First-principles data

formula, space group, case, functional, remark, formation energy [eV per atom]
monoclinic Ca2RuAsO6, "C2/m, monoclinic", -, DFT-HSE06, doubtful: it includes the strain energy of another functional's geometry, -2.0
tetragonal barium bismuth lead sulfide Ba2BiPbS6, "P4/mmm, tetragonal", -, SCAN+rVV10, doubtful: it includes the strain energy of another functional's geometry, -1.0
tetragonal zirconium molybdenum silicide ZrMoSi, "I4/mmm, tetragonal", -, DFT-r2SCAN, -, -0.7
orthorhombic intermetallic Co2Ag3Ir3, "Amm2, orthorhombic", -, MACE-MPA-0 (machine-learned potential), -, 0.3
trigonal barium nickel copper silicide Ba2NiCu3Si2, "P3m1, trigonal", -, DFT-r2SCAN, -, -0.3
tetragonal intermetallic MnCo2Pt9, "P4/mmm, tetragonal", -, DFT (LDA), doubtful: it includes the strain energy of another functional's geometry, -0.1
trigonal Cd3STe2, "P3m1, trigonal", -, DFT-PBEsol, -, -0.4
orthorhombic intermetallic PtAu2Fe4, "Cmmm, orthorhombic", -, MACE-MPA-0 (machine-learned potential), -, 0.0
hexagonal intermetallic Y6FeBi2, "P-62m, hexagonal", -, DFT-HSE06, doubtful: it includes the strain energy of another functional's geometry, -0.5
tetragonal titanium iron nitride TiFeN, "P4/nmm, tetragonal", -, DFT-PBEsol, -, -1.2
hexagonal intermetallic RhCo7, "P-6m2, hexagonal", -, DFT-r2SCAN, -, 0.0
tetragonal manganese silver thallium telluride MnAgTl2Te4, "I-42m, tetragonal", -, DFT-HSE06, -, -0.3
trigonal ZrTi3Se6Te2, "P3m1, trigonal", -, r2SCAN+rVV10, -, -1.3
orthorhombic titanium carbide Ti3C, "Cmcm, orthorhombic", -, PET-OMat-S (machine-learned potential), -, -0.4
Cs3Cu2Cl3IBr, I-4m2, -, DFT-HSE06, -, -1.4
triclinic barium strontium yttrium oxide BaSrY2O5, "P-1, triclinic", "P-1 chemical order, 100% hetero-pairs", SevenNet-l3i5+D3(BJ) (machine-learned potential), -, -3.2
triclinic C5H4N2O3Se2, "P-1, triclinic", -, r2SCAN+D3(BJ), -, -0.4
tetragonal barium strontium calcium telluride BaSrCa2Te8, "P422, tetragonal", -, PBEsol+D3(BJ), doubtful: it includes the strain energy of another functional's geometry, -1.1
rhombohedral intermetallic Nb5W2, "R-3m, rhombohedral", -, PET-MAD-S 1.6 (machine-learned potential), -, 0.0
cubic titanium bismuth oxide TiBiO3, "Pm-3m, cubic", -, SCAN, doubtful: it includes the strain energy of another functional's geometry, -2.2
Hf2TiPd4Bi4, Pm, -, DFT-r2SCAN, -, -0.4
monoclinic Sc3SiSe2, "C2/c, monoclinic", -, DFT-PBEsol, -, -1.4
monoclinic Re3S3Se2Te, "Cm, monoclinic", -, PET-OMat-S (machine-learned potential), doubtful: it includes the strain energy of another functional's geometry, -0.2
hexagonal scandium silver silicide ScAgSi, "P-62m, hexagonal", -, DFT (LDA), doubtful: it includes the strain energy of another functional's geometry, -0.6